Ag2Br6Cs2Pb in C2/m by r2SCAN+rVV10 => electrons per atom (filled shells, Cs 5p) 6.0, band centre from the valence band top (filled shells, Cs 5p) -7.54 eV, electrons per atom (filled shells, Ag 4d) 9.9, band centre from the valence band top (filled shells, Ag 4d) -2.69 eV, electrons per atom (filled shells, Pb 6s) 2.0, band centre from the valence band top (filled shells, Pb 6s) -6.82 eV
AlBCaNi3 in P6/mmm by r2SCAN => electrons per atom (filled shells, Ni 3d) 8.9, band centre from the Fermi level (filled shells, Ni 3d) -2.39 eV, electrons per atom (filled shells, Al 3p) 2.6, band centre from the Fermi level (filled shells, Al 3p) -3.26 eV, electrons per atom (filled shells, B 2p) 2.8, band centre from the Fermi level (filled shells, B 2p) -4.37 eV
C9H13F6N2O2PRu in P1 by r2SCAN+rVV10 => electrons per atom (filled shells, N 2p) 4.0, band centre from the valence band top (filled shells, N 2p) -6.01 eV, electrons per atom (filled shells, H 1s) 0.6, band centre from the valence band top (filled shells, H 1s) -6.41 eV, electrons per atom (filled shells, Ru 4d) 6.6, band centre from the valence band top (filled shells, Ru 4d) -1.27 eV
BiNiTm in F-43m by r2SCAN => electrons per atom (filled shells, Tm 5d) 2.2, band centre from the valence band top (filled shells, Tm 5d) -2.74 eV, electrons per atom (filled shells, Ni 3d) 9.0, band centre from the valence band top (filled shells, Ni 3d) -1.97 eV, electrons per atom (filled shells, Bi 6s) 1.6, band centre from the valence band top (filled shells, Bi 6s) -11.72 eV
ZnAlMoO4 in Cmcm by r2SCAN+U => electrons per atom (filled shells, Zn 3d) 9.9, band centre from the valence band top (filled shells, Zn 3d) -5.84 eV, electrons per atom (filled shells, Al 3p) 0.7, band centre from the valence band top (filled shells, Al 3p) -5.19 eV, electrons per atom (filled shells, Mo 4d) 4.1, band centre from the valence band top (filled shells, Mo 4d) -2.89 eV
B2Rh5SiY2 in P4/mbm by r2SCAN => electrons per atom (filled shells, B 2p) 2.4, band centre from the Fermi level (filled shells, B 2p) -4.25 eV
CuRh4Ti3 in P4/mmm by r2SCAN => electrons per atom (filled shells, Ti 3d) 2.7, band centre from the Fermi level (filled shells, Ti 3d) -3.11 eV, electrons per atom (filled shells, Rh 4d) 8.3, band centre from the Fermi level (filled shells, Rh 4d) -3.51 eV, electrons per atom (filled shells, Cu 3d) 9.7, band centre from the Fermi level (filled shells, Cu 3d) -2.64 eV
K2LaInBr6 in P21/c by r2SCAN+rVV10 => electrons per atom (filled shells, K 3p) 6.0, band centre from the valence band top (filled shells, K 3p) -13.06 eV, electrons per atom (filled shells, La 5d) 1.6, electrons per atom (filled shells, La 4f) 0.2, band centre from the valence band top (filled shells, La 4f) -1.87 eV, electrons per atom (filled shells, In 5s) 1.9
O6PbSeW in P-1 by r2SCAN => electrons per atom (filled shells, Se 4p) 2.1, band centre from the valence band top (filled shells, Se 4p) -4.93 eV, electrons per atom (filled shells, O 2p) 4.8, band centre from the valence band top (filled shells, O 2p) -2.95 eV
La5CoIn in P4/mmm by r2SCAN => electrons per atom (filled shells, La 5d) 2.3, band centre from the Fermi level (filled shells, La 5d) -1.32 eV, electrons per atom (filled shells, La 4f) 0.2, band centre from the Fermi level (filled shells, La 4f) -0.95 eV, electrons per atom (filled shells, Co 3d) 7.8, band centre from the Fermi level (filled shells, Co 3d) -1.89 eV
MnRuPdAl in F-43m by r2SCAN => electrons per atom (filled shells, Mn 3d) 5.5, band centre from the Fermi level (filled shells, Mn 3d) -2.92 eV, electrons per atom (filled shells, Ru 4d) 7.7, band centre from the Fermi level (filled shells, Ru 4d) -2.22 eV, electrons per atom (filled shells, Pd 4d) 9.3, band centre from the Fermi level (filled shells, Pd 4d) -3.96 eV
V2MnAl in Immm by r2SCAN => electrons per atom (filled shells, V 3d) 4.0, band centre from the Fermi level (filled shells, V 3d) -1.31 eV, electrons per atom (filled shells, Mn 3d) 5.8, band centre from the Fermi level (filled shells, Mn 3d) -2.17 eV, electrons per atom (filled shells, Al 3p) 2.6, band centre from the Fermi level (filled shells, Al 3p) -2.84 eV
AgTe5 in Cmcm by r2SCAN+rVV10 => electrons per atom (filled shells, Ag 4d) 9.8, band centre from the Fermi level (filled shells, Ag 4d) -4.58 eV, electrons per atom (filled shells, Te 5s) 1.9, band centre from the Fermi level (filled shells, Te 5s) -11.47 eV, electrons per atom (filled shells, Te 5p) 4.1, band centre from the Fermi level (filled shells, Te 5p) -3.20 eV
BaNi3Si2 in C2/m by r2SCAN => electrons per atom (filled shells, Ba 5p) 6.0, band centre from the Fermi level (filled shells, Ba 5p) -13.63 eV, electrons per atom (filled shells, Ni 3d) 8.9, band centre from the Fermi level (filled shells, Ni 3d) -2.20 eV, electrons per atom (filled shells, Si 3p) 3.3, band centre from the Fermi level (filled shells, Si 3p) -3.30 eV
AuScYZn in F-43m by r2SCAN => electrons per atom (filled shells, Zn 3d) 9.9, band centre from the Fermi level (filled shells, Zn 3d) -7.39 eV
Cl3O10Se2Y5 in C2/m by r2SCAN => electrons per atom (filled shells, Y 4d) 1.2, band centre from the valence band top (filled shells, Y 4d) -2.39 eV, electrons per atom (filled shells, Se 4p) 2.1, band centre from the valence band top (filled shells, Se 4p) -5.22 eV, electrons per atom (filled shells, Cl 3p) 5.5, band centre from the valence band top (filled shells, Cl 3p) -1.28 eV
CaMgAuIn in C2/m by r2SCAN => electrons per atom (filled shells, Au 5d) 9.7, band centre from the Fermi level (filled shells, Au 5d) -5.07 eV, electrons per atom (filled shells, In 5s) 1.4, band centre from the Fermi level (filled shells, In 5s) -5.49 eV, electrons per atom (filled shells, In 5p) 2.7, band centre from the Fermi level (filled shells, In 5p) -2.63 eV
Ga2IrZr2 in P4/mbm by r2SCAN => electrons per atom (filled shells, Zr 4d) 3.0, band centre from the Fermi level (filled shells, Zr 4d) -2.17 eV, electrons per atom (filled shells, Ir 5d) 8.0, band centre from the Fermi level (filled shells, Ir 5d) -2.67 eV, electrons per atom (filled shells, Ga 4s) 1.1, band centre from the Fermi level (filled shells, Ga 4s) -7.17 eV
Au3BaSi in R3m by r2SCAN => electrons per atom (filled shells, Ba 5p) 6.0, band centre from the Fermi level (filled shells, Ba 5p) -14.14 eV, electrons per atom (filled shells, Au 5d) 9.7, band centre from the Fermi level (filled shells, Au 5d) -5.14 eV, electrons per atom (filled shells, Si 3p) 3.4, band centre from the Fermi level (filled shells, Si 3p) -4.16 eV
FePd4Zn3 in P4/mmm by r2SCAN => electrons per atom (filled shells, Fe 3d) 6.5, band centre from the Fermi level (filled shells, Fe 3d) -3.50 eV, electrons per atom (filled shells, Pd 4d) 9.5, band centre from the Fermi level (filled shells, Pd 4d) -3.37 eV, electrons per atom (filled shells, Zn 3d) 10, band centre from the Fermi level (filled shells, Zn 3d) -7.48 eV
Ag3CuO8Pd3 in C2/m by r2SCAN+U => electrons per atom (filled shells, Ag 4d) 9.7, band centre from the Fermi level (filled shells, Ag 4d) -3.95 eV, electrons per atom (filled shells, Cu 3d) 9.2, band centre from the Fermi level (filled shells, Cu 3d) -4.17 eV, electrons per atom (filled shells, Pd 4d) 8.0, band centre from the Fermi level (filled shells, Pd 4d) -4.54 eV
BaCa2Se3 in P-3m1 by r2SCAN+rVV10 => electrons per atom (filled shells, Ba 5p) 6.0, band centre from the valence band top (filled shells, Ba 5p) -12.16 eV, electrons per atom (filled shells, Se 4p) 5.4, band centre from the valence band top (filled shells, Se 4p) -1.34 eV
BBeLiO3 in P-1 by r2SCAN => electrons per atom (filled shells, B 2p) 1.1, band centre from the valence band top (filled shells, B 2p) -4.22 eV, electrons per atom (filled shells, O 2p) 5.0, band centre from the valence band top (filled shells, O 2p) -2.50 eV
In4Se4Sn in Pa-3 by r2SCAN+rVV10 => electrons per atom (filled shells, In 5s) 1.1, band centre from the valence band top (filled shells, In 5s) -5.05 eV, electrons per atom (filled shells, In 5p) 1.6, electrons per atom (filled shells, Sn 5s) 1.3, band centre from the valence band top (filled shells, Sn 5s) -6.81 eV, electrons per atom (filled shells, Sn 5p) 2.8
Cl4HgSnTl2 in C2/m by r2SCAN+rVV10 => electrons per atom (filled shells, Tl 6s) 1.9, band centre from the valence band top (filled shells, Tl 6s) -4.15 eV, electrons per atom (filled shells, Tl 6p) 0.9, electrons per atom (filled shells, Hg 5d) 10, band centre from the valence band top (filled shells, Hg 5d) -5.45 eV, electrons per atom (filled shells, Sn 5s) 1.9
La2O5Se2Ta2 in I4/mmm by r2SCAN => electrons per atom (filled shells, O 2p) 4.8, band centre from the Fermi level (filled shells, O 2p) -6.47 eV, electrons per atom (filled shells, Se 4p) 4.6, band centre from the Fermi level (filled shells, Se 4p) -4.20 eV
Ba2Cu2In in Cmmm by r2SCAN => electrons per atom (filled shells, In 5p) 2.6, band centre from the Fermi level (filled shells, In 5p) -1.11 eV
Al3Mg2 in R-3m by r2SCAN => electrons per atom (filled shells, Al 3p) 2.2, band centre from the Fermi level (filled shells, Al 3p) -3.95 eV
Ca3Au2Ga9 in Immm by r2SCAN => electrons per atom (filled shells, Au 5d) 9.6, band centre from the Fermi level (filled shells, Au 5d) -5.37 eV, electrons per atom (filled shells, Ga 4s) 1.1, band centre from the Fermi level (filled shells, Ga 4s) -6.81 eV, electrons per atom (filled shells, Ga 4p) 2.4, band centre from the Fermi level (filled shells, Ga 4p) -3.52 eV
RbKAl2Br8 in R-3 by r2SCAN+rVV10 => electrons per atom (filled shells, Rb 4p) 6.0, band centre from the valence band top (filled shells, Rb 4p) -9.04 eV, electrons per atom (filled shells, K 3p) 6.0, band centre from the valence band top (filled shells, K 3p) -11.79 eV, electrons per atom (filled shells, Al 3p) 1.6, electrons per atom (filled shells, Br 4p) 5.5
NiRu3Zr4 in Pmmm by r2SCAN => electrons per atom (filled shells, Zr 4d) 3.0, band centre from the Fermi level (filled shells, Zr 4d) -2.80 eV, electrons per atom (filled shells, Ni 3d) 8.8, band centre from the Fermi level (filled shells, Ni 3d) -2.54 eV, electrons per atom (filled shells, Ru 4d) 7.4, band centre from the Fermi level (filled shells, Ru 4d) -2.79 eV
C19H17NO3 in P-1 by r2SCAN+rVV10 => electrons per atom (filled shells, C 2p) 2.7, band centre from the valence band top (filled shells, C 2p) -5.41 eV, electrons per atom (filled shells, H 1s) 0.7, band centre from the valence band top (filled shells, H 1s) -6.16 eV, electrons per atom (filled shells, O 2p) 4.5, band centre from the valence band top (filled shells, O 2p) -4.55 eV